Simulation summary

Q: What does r2SCAN+U give for Ta3MnBa4O12 (Im-3m, no. 229)?
A: The volume-normalized absorption cross section of a small nanosphere in water (400–700 nm) is 1.4 μm²/μm³ and the volume-normalized absorption cross section of a small nanosphere in water (700–1350 nm) is 2.7 μm²/μm³.

Q: What does DFT (r2SCAN) give for TaIrZn (P-62m)?
A: The volume-normalized absorption cross section of a small nanosphere in water (400–700 nm) is 9.5 μm²/μm³ and the volume-normalized absorption cross section of a small nanosphere in water (700–1350 nm) is 4.3 μm²/μm³.

Task: estimate the DFT (r2SCAN) result for Ag2PtY5 (Pbam, no. 55).
Answer: volume-normalized absorption cross section of a small nanosphere in water (400–700 nm) 25 μm²/μm³ and volume-normalized absorption cross section of a small nanosphere in water (700–1350 nm) 6.2 μm²/μm³

Task: estimate the DFT (r2SCAN) result for Ru3CeB2 (P6/mmm, no. 191).
Answer: volume-normalized absorption cross section of a small nanosphere in water (400–700 nm) 12 μm²/μm³ and volume-normalized absorption cross section of a small nanosphere in water (700–1350 nm) 4.4 μm²/μm³